DFT results

At the hybrid DFT (HSE06) level, monoclinic CrMoW2N4 [Cm] shows a maximum local spin moment of 2.505 μ_B.
According to DFT-LDA, the (11-20) surface of ScZnAlO4 [R3m] (6.5 Å film) has an EA of 2.95 eV.
According to DFT (PBEsol), the (001) surface of WMo2 [Fmmm] (20.0 Å film) has a mean nearest-neighbor separation of 2.681 angstrom, a z_max − z_min of the slab's atomic positions of 17.58 angstrom and a shortest interatomic distance of 2.644 angstrom.
At the DFT (r2SCAN) level, a neutral vanadium antisite on the Nb site in orthorhombic VNbTaN3 [Amm2] (30-atom simulation cell) shows a mean density of states in a window of roughly ±0.4 eV centred on EF of 0.131 states/eV per atom.
At the DFT-LDA level, a 2D sheet of Sb4Se3S3 shows a calculated VBM–CBM gap of 0.98 eV.
According to DFT (PBEsol), the (001) surface of CdO [Fm-3m] (21.2 Å film) has a γ_surf of 0.68 J/m². As measured, CdO (Fm-3m) has a mean surface energy of 0.5 J/m² (rough surface enthalpy from heat of dissolution of powder, heat of solution calorimetry).
At the PBE+D3(BJ) level, a 2D sheet of monoclinic CuBr2 [C2/m] (2-layer slab) shows a mean density of states in a window of roughly ±0.2 eV centred on EF of 0.685 states/eV per atom.
According to MACE-MPA-0+D3(BJ) (machine-learned potential), a neutral H interstitial (H_i) in Ga2CdO4 spinel (vs. pure elements, 28 atoms/cell) has an energy of formation of 0.60 eV.